Crystal  Space group  Method  Result  experimental value
MoCoP  Pnma, No. 62  r2SCAN meta-GGA  density 8.61 g/cm^3; energy relative to competing phases -84 meV atom⁻¹; cohesive energy 5.14 eV/atom; Fermi-level density of states 0.36 per eV per atom  -
La₂Ni₄GeP₃  P4mm, No. 99  r2SCAN meta-GGA  density 7.08 g/cm^3; energy relative to competing phases 34 meV atom⁻¹; cohesive energy 5.03 eV/atom; Fermi-level density of states 0.46 per eV per atom  -
BaCoF₄  Cmc2₁, No. 36  r2SCAN meta-GGA  density 5.08 g/cm^3; energy relative to competing phases 2 meV atom⁻¹; cohesive energy 4.94 eV/atom  density 4.98 g/cm³ (single crystal)
Zn2GeSiAs4  I-4  r2SCAN meta-GGA  density 5.01 g/cm^3; energy relative to competing phases 0 meV atom⁻¹; cohesive energy 3.13 eV/atom  -